First-principles data

Crystal  Symmetry  Method  Density of states within about 0.2 eV of the Fermi energy [states/eV per atom]  Fermi velocity averaged over the Fermi surface [10⁵ m/s]
orthorhombic YGa  Cmcm, orthorhombic  r²SCAN  0.739  3.147